DFT results

| Crystal | Space group | Functional | Remark | Result |
|---|---|---|---|---|
| Ba₅Fe₈Ru₂As₁₀ | I4/m, tetragonal | r2SCAN meta-GGA | - | magnetization M 0.00 μB per atom |
| NaIO₃ | R3c, rhombohedral | HSE06 hybrid DFT | - | theoretical smallest valence-to-conduction band separation at the same k-point 3.96 eV |
| AsTeSe | Pm, monoclinic | optB86b-vdW | - | V/N 29.4 Å^3/atom |
| LaVS₄ | P-1, triclinic | r2SCAN+rVV10 | the magnetic order is undecided | maximum on-site magnetic moment 1.54 μB; μ_0M 0.12 T; abs((N_↑ − N_↓)/(N_↑ + N_↓)) at E_F 64 %; lowest energy among non-FM spin configurations, referenced to FM 1 meV per magnetic atom |
| CaB₂H₈ | C2, monoclinic | r2SCAN meta-GGA | - | ΔH_f -0.26 eV per atom |
| Lu3CuO6 | Ibca | r2SCAN+U | - | crystallographic density D_x 8.91 g cm⁻³; energy above the convex hull of competing phases 93 meV atom⁻¹ |
| InIrO | P-3, trigonal | r2SCAN meta-GGA | - | crystallographic density D_x 12.19 g cm⁻³; energy above the convex hull of competing phases 108 meV atom⁻¹; crystal binding energy relative to isolated atoms 5.09 eV per atom; density of states at the Fermi energy 0.35 per eV per atom |
| Ra2Mn3CuAs3Te | P4/nmm | r2SCAN meta-GGA | - | maximum on-site magnetic moment 3.99 μB; μ_0M 0.00 T; lowest energy among non-FM spin configurations, referenced to FM -419 meV per magnetic atom |
| FeNb₅O₁₄ | P1, triclinic | r2SCAN meta-GGA | - | modulus of rigidity 65 GPa; modulus of elasticity in tension 172 GPa |
| Mn2CoZn | P4/mmm | r2SCAN meta-GGA | - | V/N 13.2 Å^3/atom |
| ordered AgIn₀.₅Al₀.₅O₂ | R-3m, rhombohedral | r2SCAN meta-GGA | - | crystallographic density D_x 7.10 g cm⁻³; energy above the convex hull of competing phases 171 meV atom⁻¹; crystal binding energy relative to isolated atoms 4.43 eV per atom |
| ZnNbF₆ | P-1, triclinic | r2SCAN meta-GGA | - | ΔH_f -2.98 eV per atom |